Calculated properties

We ran PBE+D3(BJ) on a neutral molybdenum monovacancy (site 2 of 2) in Mo2 S6 W1 in Cm, monoclinic (27-atom cell) and found that its average outward breathing displacement of the defect's nearest neighbours is -0.008 Å and its maximum host-atom displacement Δr$_{max}$ is 0.080 Å.

We ran PBE+D3(BJ) on a neutral Se vacancy (next to 3 Mo) in MoVS2Se2 in P3m1 (24-atom cell) and found that its average outward breathing displacement of the defect's nearest neighbours is -0.047 Å and its maximum host-atom displacement Δr$_{max}$ is 0.050 Å.

We ran LDA on a neutral Cd vacancy in spinel CdAl2S4 in Fd-3m (28-atom cell) and found that its average outward breathing displacement of the defect's nearest neighbours is -0.053 Å and its maximum host-atom displacement Δr$_{max}$ is 0.070 Å.

When a neutral O vacancy (site 2 of 9) in La5YO9 in P3m1 (45-atom cell) is calculated with PBE, the average outward breathing displacement of the defect's nearest neighbours is 0.053 Å and the maximum host-atom displacement Δr$_{max}$ is 0.092 Å.

When a neutral Ga vacancy (site 2 of 2) in Ga3AlAs4 in Pmm2 (32-atom cell) is calculated with PBEsol, the average outward breathing displacement of the defect's nearest neighbours is -0.262 Å and the maximum host-atom displacement Δr$_{max}$ is 0.264 Å.

When a neutral selenium-on-hafnium antisite defect in Hf1 Mo1 Se3 Te1 in P3m1, trigonal (24-atom cell) is calculated with r²SCAN+rVV10, the average outward breathing displacement of the defect's nearest neighbours is 0.119 Å and the maximum host-atom displacement Δr$_{max}$ is 0.220 Å.

When a neutral phosphorus monovacancy in As2 Ga3 P1 in P3m1, trigonal (24-atom cell) is calculated with PBEsol, the average outward breathing displacement of the defect's nearest neighbours is -0.172 Å and the maximum host-atom displacement Δr$_{max}$ is 0.643 Å.

When a neutral zirconium-on-titanium antisite defect (site 1 of 2) in N5 Ti3 Zr2 in R$\bar{3}$m, rhombohedral (40-atom cell) is calculated with r²SCAN, the average outward breathing displacement of the defect's nearest neighbours is 0.061 Å and the maximum host-atom displacement Δr$_{max}$ is 0.065 Å.

When a neutral Ta-on-Al antisite (site 6 of 6) in TiTa2NbAl12 in Pmmm (32-atom cell) is calculated with PBE, the average outward breathing displacement of the defect's nearest neighbours is 0.004 Å and the maximum host-atom displacement Δr$_{max}$ is 0.051 Å.

When a neutral aluminum-on-indium antisite defect in Al1 In1 O3 in P6$_{3}$/mmc, hexagonal (40-atom cell) is calculated with PBEsol, the average outward breathing displacement of the defect's nearest neighbours is -0.176 Å and the maximum host-atom displacement Δr$_{max}$ is 0.180 Å.

We ran PBE on a neutral Ti vacancy (site 2 of 3) in Ti3Mo3Al2C4 in P3m1 (48-atom cell) and found that its average outward breathing displacement of the defect's nearest neighbours is -0.006 Å and its maximum host-atom displacement Δr$_{max}$ is 0.172 Å.

We ran PBEsol on a neutral phosphorus-on-arsenic antisite defect in Al6 As2 P3 Sb1 in C2, monoclinic (36-atom cell) and found that its average outward breathing displacement of the defect's nearest neighbours is -0.065 Å and its maximum host-atom displacement Δr$_{max}$ is 0.068 Å.